formula; case; method; remark; result
hcp Ag; (0001) face, film thickness 9.4 Å; SCC-DFTB (tight binding); -; near-Fermi-level density of states (DOS, window half-width ≈ 0.2 eV) 0.357 states/eV per atom
L12 TaCo₃; (111) face, film thickness 4.1 Å; DFT (PBE); doubtful: it includes the strain energy of another functional's geometry; γ_surf 2.87 J/m2